Calculated properties

## wurtzite AlN (space group P63mc), Ge on Al's site next to Hf on Al's site, charge -1, spin 1/2, about Cs symmetry, nucleus: N with 4 Al at 1.89 to 1.91 Å, 3.5 Å from the atom with the most spin, mean of 2 alike
HSE06 results
principal ¹⁴N hyperfine value (smallest in size): 5.74 MHz
principal ¹⁴N hyperfine value (middle in size): 5.80 MHz
principal ¹⁴N hyperfine value (largest in size): 7.39 MHz
core-polarization part of the isotropic ¹⁴N hyperfine coupling: -0.34 MHz

## hexagonal BN, complex of a substitutional carbon impurity at the boron site and a substitutional carbon impurity at the nitrogen site, at the measured lattice, charge +1, spin 1/2, about C2v symmetry, nucleus: N with 1 C at 1.36 Å and 2 B at 1.48 to 1.51 Å, 2.41 Å from the atom with the most spin, mean of 2 alike
HSE06 results
principal ¹⁴N hyperfine value (smallest in size): -0.73 MHz
principal ¹⁴N hyperfine value (middle in size): -1.23 MHz
principal ¹⁴N hyperfine value (largest in size): 10.8 MHz
core-polarization part of the isotropic ¹⁴N hyperfine coupling: -4.04 MHz

## beta-Si3N4 (space group P63/m, No. 176), complex of a substitutional carbon impurity at the silicon site and a substitutional hafnium impurity at the silicon site, charge -3, spin 1/2, about C1 symmetry, nucleus: N with 1 C at 1.42 Å and 2 Si at 1.70 to 1.72 Å, 1.42 Å from the atom with the most spin
HSE06 results
principal ¹⁴N hyperfine value (smallest in size): 2.31 MHz
principal ¹⁴N hyperfine value (middle in size): 2.66 MHz
principal ¹⁴N hyperfine value (largest in size): 9.36 MHz
core-polarization part of the isotropic ¹⁴N hyperfine coupling: -1.38 MHz

## wurtzite GaN (space group P63mc, No. 186), complex of a substitutional manganese impurity at the gallium site and a substitutional oxygen impurity at the nitrogen site, charge 0, spin 5/2, about Cs symmetry, nucleus: N with 3 Ga at 1.90 to 1.92 Å and 1 Mn at 2.05 Å, 2.05 Å from the atom with the most spin, mean of 3 alike
HSE06 results
principal ¹⁴N hyperfine value (smallest in size): 0.50 MHz
principal ¹⁴N hyperfine value (middle in size): 0.58 MHz
principal ¹⁴N hyperfine value (largest in size): 1.49 MHz
core-polarization part of the isotropic ¹⁴N hyperfine coupling: -0.28 MHz